Calculated properties

| Crystal | Space group | Case | Functional | Remark | Electron-wind coefficient K, the wind's effective charge times the resistivity (negative if pushed along the electron flow) (current along the jump) [μΩ cm] |
|---|---|---|---|---|---|
| Ag | Fm-3m | jump of one host Ag atom into a neighboring Ag vacancy, 2.9 Å jump with fractional vector 0, 0.5, 0.5 | PBEsol + a wind-force scattering model | the same calculation in r2SCAN missed its lab check | -54 |